DFT results

Crystal, Case, Method, Remark, Result
"α-Al2O3 (0001) (hydroxylated, bridging OH: 15.3 nm⁻²)", "N atom (in C12H29N3Ta; bonded to 2 C and Ta; one of 2 alike) of the adsorbed product of the step O-H* + Ta(NtBu)(NEt2)3 → O-Ta(NtBu)(NEt2)2* + HNEt2, adsorbate coverage of 0.73 per nm²", r²SCAN+rVV10, the product may have lower forms, shortest N-C bond distance 1.46 Å; longest N–C bond 1.47 Å; d(N–Ta) 2.07 Å; vertical offset Δz from the highest non-H atom of the pre-adsorption surface 2.8 Å
clean amorphous InGaZnO4 after replacing O with 2 Br at 0.9 nm⁻², "recoil ejection of ZnBr from the surface, collective outward-normal kick to ZnBr including bridging ligands, 2 Zn-O, 1 Zn-Br and 1 Br-Zn surface bonds, Zn 1.53 Å below the highest atom, 1.16 nm² cell, 0 K", r²SCAN molecular dynamics, not checked against measurements; a learned potential made the glass, estimated kinetic energy of outward center-of-mass motion of escaped ZnBr for a recoil of 12.58 eV 1.41 eV